DFT results

| crystal | space group | system | theory | remark | result |
|---|---|---|---|---|---|
| RbLuBeF6 | P2_1/m | - | hybrid DFT (HSE06) | - | theoretical least direct gap 9.68 eV; theoretical band gap with spin-orbit coupling 9.61 eV; density 5.15 g/cm³; energy above competing phases -13 meV/atom |
| Ba4O3 | R-3m | - | anisotropic Eliashberg theory in r²SCAN | - | superconducting temperature by anisotropic Eliashberg theory in r2SCAN, with any correction for spin-orbit coupling 0.1 K |
| NaLiTe | Pnma | - | DFT (r2SCAN) | - | formation energy -1.18 eV/atom |
| Ho3Ga4 | Immm | - | r²SCAN+rVV10 | - | bulk modulus 81 GPa |
| 2H-AgGaO2 | - | - | DFT (r2SCAN) | - | lattice thermal conductivity in its best direction at 300 K by the Boltzmann equation in r2SCAN 28.27 W/(m K) |
| MgHf2N3(130) surface | Immm | - | DFT (r2SCAN) | - | surface energy 1.53 J/m2 |
| Li2Ni2C | P4/mmm | - | DFT (r2SCAN) | - | volume 11.0 Å³/atom |
| Ti3Sn7O20 | Cmmm | - | DD-r²SCANH with spin-orbit coupling | - | excess of the least direct gap over the band gap by DD-r2SCANH 0.00 eV |
| As4S4(20-1) surface | C2/c | - | r²SCAN+rVV10 | - | surface energy 0.19 J/m2 |
| In2S | R-3m | - | DFT (r2SCAN) | - | resistivity at 300 K of a square wire 8 nm wide in r2SCAN, with any correction for spin-orbit coupling 91.7 μΩ cm; Drude lifetime of the electrons at 300 K in r2SCAN, with any correction for spin-orbit coupling 4.6 fs; phonon-limited resistivity at 77 K by Ziman's formula in r2SCAN, with any correction for spin-orbit coupling 15.05 μΩ cm; plasma energy in r2SCAN 3.81 eV; rise of the phonon-limited resistivity with temperature at 300 K in r2SCAN, with any correction for spin-orbit coupling 0.345 % per K; ratio of the highest to the lowest resistivity by direction in r2SCAN, with any correction for spin-orbit coupling 1.30 |
| LiRhS2 | R-3m | temperature: 300 | Boltzmann equation in r²SCAN | - | mean width of the phonons, as a share of their frequency, in r2SCAN at 300 K 12.7 % |
| Zn4Ge2O7(O3) | Imm2 | - | DFT (r2SCAN) | - | lattice thermal conductivity in its best direction at 300 K by the Boltzmann equation in r2SCAN 5.98 W/(m K) |
| MgTeO4 | P2_1/c | element: O | harmonic phonons in HSE06 (as a correction to r²SCAN's) | - | lowest optical phonon at Γ (negative if imaginary) by HSE06 127 cm⁻¹; highest phonon at Γ without the LO shift by HSE06 814 cm⁻¹; lowest phonon among the waves that double the cell (negative if imaginary) by HSE06 85 cm⁻¹; most imaginary phonon (negative, or 0 if there is none) by HSE06 0 cm⁻¹; top of the phonon spectrum by HSE06 851 cm⁻¹; mean phonon frequency by HSE06 421 cm⁻¹ |
| Sc2TaOs3(100) surface | Cmmm | - | DFT (r2SCAN) | - | work function 4.45 eV |
| Cu2ZnSiTe2S2 | P1 | temperature: 300 | r²SCAN+rVV10 | - | lattice thermal conductivity in its best direction at 300 K by the Boltzmann equation in r2SCAN 6.61 W/(m K); mean lattice thermal conductivity with one isotope of each element at 300 K by the Boltzmann equation in r2SCAN 6.42 W/(m K); share of the heat-carrying phonons' scattering that is by four-phonon collisions at 300 K by the Boltzmann equation in r2SCAN 11.1 %; free path beyond which half of the heat is carried at 300 K by the Boltzmann equation in r2SCAN 146.9 nm; lattice thermal conductivity along a at 300 K by the Boltzmann equation in r2SCAN 6.53 W/(m K); lattice thermal conductivity along b at 300 K by the Boltzmann equation in r2SCAN 6.26 W/(m K) |
| Sn2P2Se6 | P2_1/c | temperature: 600, bands: hse06, carriers: electrons, doping: 19 | AMSET without the carriers' screening of phonons (r²SCAN's bands fitted to HSE06's, with spin-orbit coupling) | - | mobility of electrons at 600 K by AMSET 11 cm²/(V s); mobility of electrons at 600 K by AMSET along the second-best axis 5 cm²/(V s); share of polar phonons in the pure crystal's scattering of electrons at 600 K 98 %; rate at which polar phonons scatter electrons in the pure crystal at 600 K 284.1 per ps; mobility with 10¹⁹ electrons per cm³ at 600 K by AMSET 11 cm²/(V s); conductivity with 10¹⁹ electrons per cm³ at 600 K by AMSET 18 S/cm |
| YNiAl3 | Pnma | - | DFT (r2SCAN) | - | volume 17.3 Å³/atom |
| Gd2ZrO5 | Pnma | (102) surface | DFT (r2SCAN) | - | surface energy 1.12 J/m2 |
| ZrIr | Cmcm | - | Eliashberg theory (on r²SCAN's linear response, with PBEsol's spin-orbit correction) | - | Sommerfeld coefficient γ in r2SCAN, with any correction for spin-orbit coupling 2.01 mJ/(mol K²); superconducting temperature by anisotropic Eliashberg theory in r2SCAN, with any correction for spin-orbit coupling 0.0 K; electron-phonon coupling λ 0.21; superconducting temperature by isotropic Eliashberg theory in r2SCAN, with any correction for spin-orbit coupling 0.0 K; product of λ and the phonons' mean square energy in r2SCAN, with any correction for spin-orbit coupling 52 meV²; logarithmic mean energy of the phonons that couple 11.9 meV |
| BaNd2S4 | Pnma | - | r²SCAN with independent particles and HSE06's gap, at 589 nm | 4f levels left out | birefringence at 589 nm, if that lies below the direct gap 0.026; refractive index at 589 nm, if that lies below the direct gap 2.54 |
| GeSiS3 | C2/m | - | r²SCAN+rVV10 | - | density 2.98 g/cm³; energy above competing phases 66 meV/atom; cohesive energy 4.13 eV/atom |
| MgSn2O3 | Cmcm | - | DFT (r2SCAN) | - | magnetic moment 0.00 μB/atom |
| Mg4Te3Se | P-43m | - | r²SCAN+rVV10 with the gap of HSE06, with independent particles | - | highest principal long-wave refractive index 2.23; energy of the single oscillator that stands for its dispersion 6.1 eV |
| CuN3 | I4_1/amd | - | r²SCAN+rVV10 | - | volume 11.4 Å³/atom |